formula; symmetry; system; theory; remark; result
GaNb4O8; F-43m; -; r2SCAN; -; N(E) within ~0.4 eV of EF 0.425 states/eV per atom
LiCu2F4; Fd-3m; on the lattice of LiAg2F4; LDA; -; "N(E) within ~0.4 eV of EF 0.821 states/eV per atom; degree of spin polarisation around EF -75.51 %; largest single-site spin moment (m_max) 0.409 μ_B"
PtPd2Cu9; P4/mmm; -3% uniaxial strain along [100]; r2SCAN; -; "N(E) within ~0.4 eV of EF 0.383 states/eV per atom; E(ε) − E(0) 2.829 meV atom⁻¹; axial stress under uniaxial loading (tensile positive) -2.093 GPa"
Ni6Pd5Pt; Pmm2; -; vdW-DF2; -; "N(E) within ~0.4 eV of EF 1.663 states/eV per atom; degree of spin polarisation around EF -47.48 %; largest single-site spin moment (m_max) 0.740 μ_B"
Ag4Fe2Sn2Se7S; Pm; at 4 GPa; LDA; -; "N(E) within ~0.4 eV of EF 0.428 states/eV per atom; largest single-site spin moment (m_max) 2.934 μ_B"
ordered TiSe1.5Te0.5; P-6m2; -; PBEsol; -; N(E) within ~0.4 eV of EF 0.654 states/eV per atom
NbAs2; Pa-3; -; r2SCAN; -; "N(E) within ~0.4 eV of EF 1.239 states/eV per atom; relative energy E_rel (reference: C2/m structure) 694.6 meV atom⁻¹"
NiCo4WSi9; R3m; under uniaxial strain of -1.2% in the [1-100] direction; HSE06; -; N(E) within ~0.4 eV of EF 0.237 states/eV per atom
Bi8PtZnRh2; I4/mmm; -; HSE06; -; N(E) within ~0.4 eV of EF 0.289 states/eV per atom
PdPtCo2; P4/mmm; ferromagnetic (100) planes stacked antiferromagnetically; HSE06; -; "N(E) within ~0.4 eV of EF 0.317 states/eV per atom; largest single-site spin moment (m_max) 2.447 μ_B"
IrCo2Pt2; P4/n; -; LDA; -; "N(E) within ~0.4 eV of EF 1.394 states/eV per atom; degree of spin polarisation around EF -11.98 %; largest single-site spin moment (m_max) 1.584 μ_B"
Zr4CoN5; I4/m; ferromagnetic; PBEsol; -; "N(E) within ~0.4 eV of EF 0.327 states/eV per atom; degree of spin polarisation around EF -18.99 %; largest single-site spin moment (m_max) 2.071 μ_B"
ScTi2VO6; R3; R3 order with 62% unlike pairs; r2SCAN; -; "N(E) within ~0.4 eV of EF 0.418 states/eV per atom; degree of spin polarisation around EF 26.44 %; largest single-site spin moment (m_max) 2.367 μ_B; energy per atom referenced to the R3-ordered phase with 100% unlike pairs -3.605 meV atom⁻¹"
ordered Ta0.25Nb0.75S2; Imm2; at 4.5 GPa; optB88-vdW; -; N(E) within ~0.4 eV of EF 0.683 states/eV per atom
V7NbC8; P3m1; -; LDA; -; N(E) within ~0.4 eV of EF 0.674 states/eV per atom
E-phase NiTiSi; -; shear strain of +2.4% between the [010] and [001] directions; TASK; -; N(E) within ~0.4 eV of EF 0.425 states/eV per atom
Cu5PtNi5W; Cm; at 10 GPa; r2SCAN; -; N(E) within ~0.4 eV of EF 0.551 states/eV per atom
CuZnRu2Sc8; I4/mmm; -; BEEF-vdW; -; N(E) within ~0.4 eV of EF 1.080 states/eV per atom
Al2CoNi2Nb; Pmma; -; PBEsol; -; N(E) within ~0.4 eV of EF 0.662 states/eV per atom
In5Au6; C2/m; -; HSE06; -; N(E) within ~0.4 eV of EF 0.285 states/eV per atom
Co8Fe4SiGe3; Pm-3m; -; PBEsol; -; "N(E) within ~0.4 eV of EF 1.150 states/eV per atom; degree of spin polarisation around EF -68.63 %; largest single-site spin moment (m_max) 2.729 μ_B"
Si5S6; C2/m; -; PBEsol; -; N(E) within ~0.4 eV of EF 0.284 states/eV per atom
Ni2NpGe2; P4/mmm; under uniaxial strain of +1.5% in the [001] direction; HSE12; doubtful: the result may owe much to the strain of another method's geometry; N(E) within ~0.4 eV of EF 0.513 states/eV per atom
In5AlP3Sb3; Amm2; +2.4% uniaxial strain along [010], other dimensions held; LDA; -; N(E) within ~0.4 eV of EF 0.395 states/eV per atom
InBa2Te4; P2_1/m; +2% isotropic strain within the (001) plane; PBEsol; -; "N(E) within ~0.4 eV of EF 0.093 states/eV per atom; E(ε) − E(0) 4.348 meV atom⁻¹; average of the two in-plane principal stresses (tension taken as positive) 0.969 GPa"
Pt6FeIr; P-3m1; -; PBEsol; -; "N(E) within ~0.4 eV of EF 1.307 states/eV per atom; degree of spin polarisation around EF -9.78 %; largest single-site spin moment (m_max) 3.204 μ_B"
Co6UGe6; P6/mmm; under uniaxial strain of +2.4% in the [11-20] direction; PBEsol; doubtful; "N(E) within ~0.4 eV of EF 1.019 states/eV per atom; largest single-site spin moment (m_max) 1.559 μ_B; E(ε) − E(0) 5.736 meV atom⁻¹"
Ni2Si; Pnma; under uniaxial strain of +2% in the [010] direction; SCAN+rVV10; -; N(E) within ~0.4 eV of EF 0.405 states/eV per atom
Bi2HgAgSr2; P3m1; -; MS1; -; N(E) within ~0.4 eV of EF 0.255 states/eV per atom
La4Bi3Te; P2/c; -1% biaxial strain in the (100) plane; HISS; -; "N(E) within ~0.4 eV of EF 0.262 states/eV per atom; E(ε) − E(0) 1.933 meV atom⁻¹; average of the two in-plane principal stresses (tension taken as positive) -0.869 GPa"
Ni3Co6NbTi2; R3m; +1% isotropic strain within the (11-20) plane; MS-PBEl; -; N(E) within ~0.4 eV of EF 0.880 states/eV per atom
Pt5S3Se6Te; P3m1; +2.25% isotropic strain within the (0001) plane; r2SCAN+D3(BJ); -; "N(E) within ~0.4 eV of EF 0.251 states/eV per atom; E(ε) − E(0) 11.36 meV atom⁻¹; average of the two in-plane principal stresses (tension taken as positive) 3.907 GPa"